gas-phase ion-pair dissociation e⁻ + SiClI<sub>3</sub> → SiClI<sub>2</sub>⁺ + I⁻ + e⁻ by CCSD(T)//ωB97X-D3(BJ) (remark: not checked against measurements) -> thermochemical threshold energy at 0 K 7.26 eV
gas-phase dissociative electron attachment e⁻ + Mo(NtBu)2(NMe2)2 → Mo(NtBu)(NMe2)2⁻ + NtBu by r2SCAN-D4//ωB97X-D3(BJ) (remark: not checked against measurements) -> thermochemical threshold energy at 0 K 4.35 eV
reaction Ta(Cp)* → Ta* + (Cp)* on Si-terminated TaSi2(10-12) by r2SCAN+rVV10//rev-vdW-DF2 (remark: this method puts whole depositions too far uphill) -> reaction energy (each species adsorbed separately) 2.64 eV
gaseous IrHCl3, name: trichlorohydridoiridium by binary-encounter-Bethe (BEB) theory on Hartree-Fock orbitals with an ωB97M-V threshold (remark: not checked against measurements; its ionization threshold is unsure; Hartree-Fock's electronic state may differ from DFT's) -> electron-impact ionization rate coefficient (Maxwellian electrons, kT = 2 eV) 2.1e-16 m³/s, electron-impact ionization rate coefficient (Maxwellian electrons, kT = 3 eV) 2.1e-15 m³/s, electron-impact ionization rate coefficient (Maxwellian electrons, kT = 5 eV) 1.6e-14 m³/s, electron-impact ionization rate coefficient (Maxwellian electrons, kT = 10 eV) 9.1e-14 m³/s
molybdenum (110) surface, bare before adsorption, with 3.6 × 10¹⁴ F atoms/cm² adsorbed, reaction 1/2 F2(g) → F(surface), A = 0.84 nm² per surface cell by rev-vdW-DF2//r2SCAN+rVV10 (remark: r2SCAN+rVV10 missed its lab check) -> mean reaction energy (from zero up to this coverage) -4.08 eV, mean reaction energy (from 1.2 per nm² up to this coverage) -4.12 eV
amorphous SiO<sub>2</sub> with 4.1 OH/nm², reaction Ru(acac)2(CO)2 → Ru(acac)2(CO)* + CO (Ru(acac)2(CO)2 = bis(acetylacetonato)dicarbonylruthenium) at a full inhibitor layer of (dimethylamino)trimethylsilane (bound by SiMe3(NMe2) + H* → SiC3H9* + C2H7N; 2.8 per nm²), slab cell with a surface area of 1.45 nm² by HSE06-D3(BJ)//r2SCAN+rVV10 (remark: not checked against measurements; a higher saddle may lie on the way; from a constrained structure, not a true saddle; one patch of a glass that a learned potential made; the slab has a lower form) -> transition-state energy (relative to the separated reactants) 2.22 eV, activation barrier (from the adsorbed state) 3.11 eV, shift of the transition-state energy by the inhibitor (inhibited less uninhibited surface, each at its best site) 1.68 eV
gas-phase dissociative electron attachment e⁻ + ZnMe(NCO) → ZnMe⁻ + NCO by PBE0-D3(BJ)//ωB97X-D3(BJ) (remark: not checked against measurements) -> thermochemical threshold energy at 0 K 3.78 eV
initially unpassivated, dimerized germanium (100) in the buckled p(2×2) structure, after adsorbing 4.7 hydrogen atoms per nm², removal of one surface atom as GeH2(g), A = 1.28 nm² per surface cell by RPBE//r2SCAN+rVV10 (remark: not checked against measurements; an upper bound) -> removal energy (at the easiest site found, with any ligands taken from the surface) 3.64 eV